Cd at the Hf position in monoclinic hafnium oxide (P2_1/c) (charge -1, spin 1/2, about C1 symmetry, nucleus: O with 3 Hf at 2.07 to 2.15 Å, 2.39 Å from the atom with the most spin) was studied in r2SCAN on HSE06 geometries (remark: this charge is never the stable one; in a test radical the isotropic part was over 25% off the all-electron value), where its a_iso(¹⁷O) equals -39.6 MHz and its anisotropic ¹⁷O hyperfine coupling constant b (A∥ = a + 2b) equals -33.1 MHz.